crystal & symmetry & system & theory & remark & surface energy σ [J m⁻²] & expt. \\
\hline
MgZnO2 & #187 & (11-20) face, 7.0 Å film & PBEsol & - & 1.16 & - \\
B2 WMo & #221 & (110) face, 8.9 Å film & PBEsol & - & 3.36 & - \\
SrAuSi3 & #107 & (100) face, 4.4 Å film & MACE-MPA-0 (machine-learned potential) & - & 0.63 & - \\
antifluorite Mg2Sn & - & (111) face, 3.9 Å film & r2SCAN+rVV10 & doubtful: it includes the strain energy of another functional's geometry & 0.64 & - \\
TiNbGeSi3 & #5 & (100) face, 4.2 Å film & PET-OMAD-S (machine-learned potential) & - & 1.68 & - \\
K4HgP2 & R-3m & (11-20) surface, 8.4 Å film & PBE & doubtful: it includes the strain energy of another functional's geometry & 0.31 & - \\
Ga2CO & #156 & (11-20) face, 5.0 Å film & r2SCAN & doubtful: it includes the strain energy of another functional's geometry & 1.35 & - \\
Ni5CuAl6 & Cmmm & (010) surface, 6.1 Å film & EAM (force field) & - & 1.28 & - \\
W2MoSi6 & C222 & (001) surface, 19.8 Å film & r2SCAN & - & 2.09 & - \\
hexagonal close-packed Pb & - & (0001) face, 8.8 Å film & LDA (VWN) & doubtful: it includes the strain energy of another functional's geometry & 0.54 & Pb (fcc, Fm-3m): mean surface energy 0.61 J/m² (value for 0 K) \\
KF & #225 & (001) face, 8.1 Å film & PET-OMAD-S (machine-learned potential) & - & 0.19 & - \\
B20 RuSi & - & (001) face, 16.6 Å film & PET-MAD-S 1.6 (machine-learned potential) & - & 2.33 & - \\
cubic PbF2 & - & (111) face, 10.2 Å film & PBEsol & - & 0.24 & - \\
NiAs-type CrSb & P63/mmc & (11-20) surface, 6.0 Å film & PBEsol & doubtful: it includes the strain energy of another functional's geometry & 1.27 & - \\
fcc Cu & - & (111) face, 12.4 Å film & PET-MAD-S 1.6 (machine-learned potential) & - & 1.59 & Cu (Fm-3m): mean surface energy 1.725 J/m² \\
LuGa3 & Pm-3m & (111) surface, 4.8 Å film & MACE-MPA-0 (machine-learned potential) & - & 0.88 & - \\
MnBi & #194 & (11-20) face, 4.2 Å film & MS2 & doubtful: it includes the strain energy of another functional's geometry & 0.81 & - \\
theta-Al2O3 & - & (001) face, 22.0 Å film & rigid-ion Morse (force field) & - & 2.47 & Al2O3 (phase not stated): mean surface energy 0.905 J/m² (face) \\
Fe2SbAsS2 & Pc & (010) surface, 11.6 Å film & LDA & doubtful: it includes the strain energy of another functional's geometry & 1.36 & - \\
IrMoO5 & #38 & (110) face, 4.1 Å film & PET-OMAD-S (machine-learned potential) & - & 0.80 & - \\
HfZrCN & #160 & (11-20) face, 6.5 Å film & SevenNet-l3i5 (machine-learned potential) & - & 2.60 & - \\
In2O3 & P3121 & (0001) surface, 9.8 Å film & PBEsol & - & 1.40 & - \\
PdCoO2 delafossite & - & (11-20) face, 7.0 Å film & PBE & doubtful: it includes the strain energy of another functional's geometry & 1.48 & - \\
β-ZrSi & Cmcm & (001) surface, 5.7 Å film & PBE & - & 1.75 & - \\
TaNbC2 & #187 & (11-20) face, 5.5 Å film & PBE & doubtful: it includes the strain energy of another functional's geometry & 2.19 & - \\
PtAg3 & #221 & (111) face, 9.3 Å film & PBE & doubtful: it includes the strain energy of another functional's geometry & 0.87 & - \\
bcc Fe & - & (110) face, 10.0 Å film & PET-OMat-S (machine-learned potential) & - & 2.58 & Fe (Im-3m): mean surface energy 2.1 J/m² (generally measured just below the melting point) \\
RbCl & Pm-3m & (110) surface, 16.5 Å film & LAK & doubtful: it includes the strain energy of another functional's geometry & 0.26 & - \\
Al5GaN6 & #157 & (10-10) face, 4.7 Å film & LDA & doubtful: it includes the strain energy of another functional's geometry & 2.62 & - \\
Al & #166 & (10-11) face, 17.5 Å film & PET-OMat-S (machine-learned potential) & - & 0.70 & Al (Fm-3m): mean surface energy 1.1 J/m² (300 K, approximate) \\
YSc2N3 & #164 & (10-10) face, 5.6 Å film & PBEsol & - & 3.14 & - \\
ThRh2 & P63/mmc & (10-10) surface, 12.1 Å film & MACE-MPA-0 (machine-learned potential) & - & 1.53 & - \\